DFT results

1. otherwise H-covered Si(001)-2×1, reaction Ge2H5* + H* → GeH2* + GeH4(g) (elimination from an adsorbed fragment; the group's GeH3 leaves with the other site's H, and its Ge atom bonds to that site) at the two atoms of one dimer (Ge-Ge2H5 and Ge-H), 2.36 nm² cell: transition-state theory on RPBE//r2SCAN+rVV10 (remark: not checked against measurements; this method's largest rise lies between other states) log_10 of the elementary rate constant k in s⁻¹ for passage over the barrier at T = 400 °C -0.8, log_10 of the elementary rate constant k in s⁻¹ for passage over the barrier at T = 600 °C 2.7, log_10 of the elementary rate constant k in s⁻¹ for passage over the barrier at T = 800 °C 5.0, log_10 of the elementary rate constant k in s⁻¹ for passage over the barrier at T = 1000 °C 6.5
2. hydroxylated monoclinic HfO2(-111), with 2.3 terminal OH and 2.3 bridging OH per nm², reaction O-H* + NiCp2 → O-Ni(C5H5)* + CpH (first ligand exchange), 1.31 nm² cell: transition-state theory on ωB97M-V//r2SCAN+rVV10 (remark: r2SCAN+rVV10 missed its lab check on barriers; a higher saddle may lie on the way; a spin crossing wasn't calculated; the saddle may be that of another motion) log k (base 10, s⁻¹) relative to an intermediate as the starting state, T = 100 °C -5.0, log k (base 10, s⁻¹) relative to an intermediate as the starting state, T = 200 °C -1.1, log k (base 10, s⁻¹) relative to an intermediate as the starting state, T = 300 °C 1.5, log k (base 10, s⁻¹) relative to an intermediate as the starting state, T = 400 °C 3.3
3. otherwise clean Ge0.875Sn0.125(001)-2×1, strained to the lattice of Ge (−1.9%), reaction Cl* + H* → HCl(g) (recombinative desorption) at neighbouring atoms of two dimers in one row (Ge-Cl and Ge-H), 2.56 nm² cell: transition-state theory on r2SCAN+rVV10 (remark: this method missed its lab check on barriers; a state with two lone dangling bonds may have a lower, spin-polarized form; one random arrangement of the alloy; the products lie above the transition state; the saddle may be that of another motion) log10 of the rate coefficient for crossing the barrier, in s⁻¹, at 300 °C 1.0, log10 of the rate coefficient for crossing the barrier, in s⁻¹, at 400 °C 3.0, log10 of the rate coefficient for crossing the barrier, in s⁻¹, at 500 °C 4.5
4. β-Si3N4(0001) with 6.0 NH2 and 6.0 NH per nm², reaction N-H* + SiH3(NEt2) → N-SiH3* + HNEt2 (first ligand exchange), 1.50 nm² cell: transition-state theory on rev-vdW-DF2//r2SCAN+rVV10 (remark: r2SCAN+rVV10 missed its lab check on barriers) log10(k/s⁻¹) from the adsorbed state at 100 °C -3.0, log10(k/s⁻¹) from the adsorbed state at 200 °C 0.1, log10(k/s⁻¹) from the adsorbed state at 300 °C 2.1, log10(k/s⁻¹) from the adsorbed state at 400 °C 3.5
5. hydroxylated bixbyite In2O3(111) with 3.4 bridging OH/nm², reaction O-SnBr3* + H2O → O-SnBr2(OH)* + HBr (co-reactant's ligand exchange; following O-H* + SnBr4 → O-SnBr3* + HBr; the grafted Sn is bonded to one O and one OH of the surface), 1.78 nm² supercell: transition-state theory on HSE06-D3(BJ)//r2SCAN+rVV10 (remark: r2SCAN+rVV10 missed its lab check on barriers; a higher saddle may lie on the way; a lower path may exist; the barrier may be largely the molecule's release from another site; the products lie above the transition state) log10(k/s⁻¹) from the adsorbed state at 400 °C 3.0
6. α-cristobalite SiO2(101) surface with 4.9 NH2/nm², reaction N-H* + SiH(NMe2)3 → N-SiH(NMe2)2* + HNMe2 (first ligand exchange), cell area 1.63 nm²: transition-state theory on HSE06-D3(BJ)//r2SCAN+rVV10 (remark: r2SCAN+rVV10 missed its lab check on barriers; the surface is metastable, as it has a lower form) log10(k/s⁻¹) from the adsorbed state at 100 °C -8.5, log10(k/s⁻¹) from the adsorbed state at 200 °C -4.2, log10(k/s⁻¹) from the adsorbed state at 300 °C -1.4, log10(k/s⁻¹) from the adsorbed state at 400 °C 0.5
7. Si(100)-(2×1), with one F on each dimer atom, etch step (*Si)2(*SiF)SiF + H2O(g) → (*Si)2SiF(OH) + *SiHF (H2O breaking the Si-Si dimer bond), 1.18 nm² cell: transition-state theory on HSE06-D3(BJ)//r2SCAN+rVV10 (remark: r2SCAN+rVV10 missed its lab check on barriers) log10(k/s⁻¹) for barrier crossing from the adsorbed state at 25 °C -7.2, log10(k/s⁻¹) for barrier crossing from the adsorbed state at 250 °C 1.1, log10(k/s⁻¹) for barrier crossing from the adsorbed state at 600 °C 5.5
8. clean aluminum (111) surface, reaction N2H4 → NHNH2* + H* (dissociative adsorption), 1.10 nm² supercell: transition-state theory on r2SCAN+rVV10 (remark: this method missed its lab check on barriers) log10(k/s⁻¹) from the adsorbed state at 400 °C 6.1
9. H/Ge(111) at a coverage of one H on every top-layer Ge atom, etch step (*Ge)SiHF2 + HF(g) + H2O(g) → *GeH + H2O(g) + SiHF3(g) (HF breaking the last Si-Ge back bond, with H2O as the proton's relay), cell area 1.25 nm²: transition-state theory on HSE06-D3(BJ)//r2SCAN+rVV10 (remark: r2SCAN+rVV10 missed its lab check on barriers; a lower path may exist; other bonds change too) log10(k/s⁻¹) for barrier crossing from the adsorbed state at 25 °C -6.1, log10(k/s⁻¹) for barrier crossing from the adsorbed state at 250 °C 1.3, log10(k/s⁻¹) for barrier crossing from the adsorbed state at 600 °C 5.2
10. Ru(10-10) bearing 4.4 terrace F per nm², etch step *RuF2 + *F → RuF3(g) (the Ru is an adatom, and takes F from the terrace), 0.92 nm² supercell: transition-state theory on r2SCAN+rVV10 (remark: not checked against measurements; its electronic state is in doubt; r2SCAN+rVV10's magnetism here may be an artefact; the products lie above the transition state) log10 of the rate coefficient for barrier crossing in s⁻¹ at 25 °C 11.1, log10 of the rate coefficient for barrier crossing in s⁻¹ at 250 °C 11.9, log10 of the rate coefficient for barrier crossing in s⁻¹ at 600 °C 12.3
11. diamond(001)-2x1, H-covered except at the site, reaction BH2* → BH* + H* (decomposition of an adsorbed fragment; the group's H moves to a surface C atom that is bonded to its site) at the two atoms of one dimer (C-BH2 and bare C), 1.01 nm² supercell: transition-state theory on r2SCAN+rVV10 (remark: this method missed its lab check on barriers; the surface rearranged as it relaxed) log10 of the rate coefficient for crossing the barrier, in s⁻¹, at 700 °C 7.5, log10 of the rate coefficient for crossing the barrier, in s⁻¹, at 900 °C 8.5, log10 of the rate coefficient for crossing the barrier, in s⁻¹, at 1100 °C 9.2
12. clean m-ZrO2(-111), ligand transfer O* + COF2 → O-COF* + F*, which hands F to a top Zr atom (originally bonded to 6 O), 1.33 nm² supercell: transition-state theory on rev-vdW-DF2//r2SCAN+rVV10 (remark: not checked against measurements; a higher saddle may lie on the way; a lower path may exist; the ligand ends on another atom; the saddle covers only a later part of the step) log10(k/s⁻¹) from the adsorbed state at 150 °C 10.6, log10(k/s⁻¹) from the adsorbed state at 250 °C 10.9, log10(k/s⁻¹) from the adsorbed state at 350 °C 11.1